Simulation summary

| formula | case | method | remark | quadrupole coupling C_Q of ¹⁷O [MHz] |
|---|---|---|---|---|
| amorphous InGaZnO4 of low density (5.53 g/cm³) | O atom (bonded to 1 In and 2 Zn at 1.87 to 2.07 Å), defect-free, quenched sample 8 | LAK on r2SCAN geometries | such values missed their lab check; a learned potential made the glass | 3.14 |